With r2SCAN on HSE06 geometries, we obtain for Mg on Al's site next to interstitial H in wurtzite AlN (P63mc) (charge -1, spin 1/2, about Cs symmetry, nucleus: Al with 4 N at 1.87 to 1.92 Å and 1 H at 1.97 Å, 1.97 Å from the atom with the most spin, mean of 2 alike) (remark: this charge is never the stable one) a quadrupole coupling eQVzz/h of ²⁷Al of -1.62 MHz and a net spin on the atom (in its Voronoi cell) of 0.003 electrons.